hydroxylated rutile SnO2(110), with 4.7 terminal OH and 4.7 bridging OH per nm², inhibitor layer of (dimethylamino)trimethylsilane (bound by SiMe3(NMe2) + H* → SiC3H9* + C2H7N), 1.29 nm² cell by HSE06-D3(BJ)//r2SCAN+rVV10 (remark: r2SCAN+rVV10 missed its lab check on layers' densities and losses; this layer may not form) → reaction energy per additional molecule on increasing the coverage from 0 to 0.8 nm⁻² -0.89 eV, reaction energy per additional molecule on increasing the coverage from 0.8 to 1.6 nm⁻² -0.96 eV, reaction energy per additional molecule on increasing the coverage from 1.6 to 2.3 nm⁻² -1.00 eV, reaction energy per additional molecule on increasing the coverage from 2.3 to 3.1 nm⁻² 0.34 eV